Simulation summary

formula	symmetry	method	result
HgZnS2	Pmc21	r²SCAN	Hg 5d orbital occupancy per atom 10; Hg 5d-band center vs. VBM (occupied states) -6.41 eV; Zn 3d orbital occupancy per atom 10; Zn 3d-band center vs. VBM (occupied states) -6.36 eV; S 3p orbital occupancy per atom 5.1; S 3p-band center vs. VBM (occupied states) -2.73 eV
Ni13Al2	P-1	r²SCAN	Ni 3d orbital occupancy per atom 8.8; DOS-weighted average of E − E_F over occupied Ni 3d states -2.20 eV; Al 3p orbital occupancy per atom 2.6; DOS-weighted average of E − E_F over occupied Al 3p states -4.45 eV
RhPtCuZn	F-43m	r²SCAN	Rh 4d orbital occupancy per atom 8.6; DOS-weighted average of E − E_F over occupied Rh 4d states -1.95 eV; Pt 5d orbital occupancy per atom 9.2; DOS-weighted average of E − E_F over occupied Pt 5d states -3.08 eV; Cu 3d orbital occupancy per atom 9.7; DOS-weighted average of E − E_F over occupied Cu 3d states -2.30 eV
HfZrSbAs	P-3m1	r²SCAN	Hf 5d orbital occupancy per atom 3.2; DOS-weighted average of E − E_F over occupied Hf 5d states -3.04 eV; Zr 4d orbital occupancy per atom 3.2; DOS-weighted average of E − E_F over occupied Zr 4d states -2.77 eV; Sb 5s orbital occupancy per atom 1.5; DOS-weighted average of E − E_F over occupied Sb 5s states -9.97 eV
LaCoIrSn2	P4/nmm	r²SCAN	La 5d orbital occupancy per atom 2.2; DOS-weighted average of E − E_F over occupied La 5d states -2.47 eV; La 4f orbital occupancy per atom 0.2; DOS-weighted average of E − E_F over occupied La 4f states -1.57 eV; Co 3d orbital occupancy per atom 7.9; DOS-weighted average of E − E_F over occupied Co 3d states -1.64 eV
RbFeF4	Pbcm	r2SCAN+U	Rb 4p orbital occupancy per atom 6.0; Rb 4p-band center vs. VBM (occupied states) -7.30 eV; Fe 3d orbital occupancy per atom 5.5; Fe 3d-band center vs. VBM (occupied states) -5.16 eV; F 2p orbital occupancy per atom 5.7; F 2p-band center vs. VBM (occupied states) -2.18 eV
SrCaAu4In2	R-3m	r²SCAN	Au 5d orbital occupancy per atom 9.7; DOS-weighted average of E − E_F over occupied Au 5d states -4.68 eV; In 5s orbital occupancy per atom 1.5; DOS-weighted average of E − E_F over occupied In 5s states -5.73 eV; In 5p orbital occupancy per atom 2.6; DOS-weighted average of E − E_F over occupied In 5p states -2.95 eV
TiBr2	P-3m1	r2SCAN+U+rVV10	Ti 3d orbital occupancy per atom 2.7; Ti 3d-band center vs. VBM (occupied states) -1.19 eV; Br 4p orbital occupancy per atom 5.5; Br 4p-band center vs. VBM (occupied states) -3.81 eV
Cu3Au2Zn2	C2/m	r²SCAN	Cu 3d orbital occupancy per atom 9.8; DOS-weighted average of E − E_F over occupied Cu 3d states -2.89 eV; Au 5d orbital occupancy per atom 9.8; DOS-weighted average of E − E_F over occupied Au 5d states -5.01 eV; Zn 3d orbital occupancy per atom 10; DOS-weighted average of E − E_F over occupied Zn 3d states -7.85 eV
La2ScMg5	I4/mmm	r²SCAN	La 5d orbital occupancy per atom 2.8; DOS-weighted average of E − E_F over occupied La 5d states -1.09 eV; La 4f orbital occupancy per atom 0.1; DOS-weighted average of E − E_F over occupied La 4f states -0.62 eV; Sc 3d orbital occupancy per atom 2.2; DOS-weighted average of E − E_F over occupied Sc 3d states -0.93 eV
PaHTeBr	R3m	r2SCAN+rVV10	Pa 6d orbital occupancy per atom 2.5; DOS-weighted average of E − E_F over occupied Pa 6d states -4.36 eV; Pa 5f orbital occupancy per atom 1.8; DOS-weighted average of E − E_F over occupied Pa 5f states -1.44 eV; H 1s orbital occupancy per atom 1.0; DOS-weighted average of E − E_F over occupied H 1s states -4.96 eV
La3Au2Ge4	C2/m	r²SCAN	Ge 4s orbital occupancy per atom 1.4; DOS-weighted average of E − E_F over occupied Ge 4s states -8.83 eV; Ge 4p orbital occupancy per atom 2.9; DOS-weighted average of E − E_F over occupied Ge 4p states -2.90 eV
Y4AsPTe2	P2/m	r2SCAN+rVV10	Y 4d orbital occupancy per atom 2.1; As 4s orbital occupancy per atom 1.5; DOS-weighted average of E − E_F over occupied As 4s states -11.40 eV; As 4p orbital occupancy per atom 3.9; DOS-weighted average of E − E_F over occupied As 4p states -3.29 eV; P 3p orbital occupancy per atom 4.0
LaGd2Mg3Pd2Au	Amm2	r²SCAN	La 5d orbital occupancy per atom 2.5; DOS-weighted average of E − E_F over occupied La 5d states -1.97 eV; La 4f orbital occupancy per atom 0.2; DOS-weighted average of E − E_F over occupied La 4f states -1.73 eV; Gd 5d orbital occupancy per atom 2.3; DOS-weighted average of E − E_F over occupied Gd 5d states -1.91 eV
C14H12N2O3	Cc	r2SCAN+rVV10	N 2p orbital occupancy per atom 3.2; N 2p-band center vs. VBM (occupied states) -4.14 eV
Ag14AuBi	Amm2	r²SCAN	Bi 6p orbital occupancy per atom 3.7; DOS-weighted average of E − E_F over occupied Bi 6p states -3.81 eV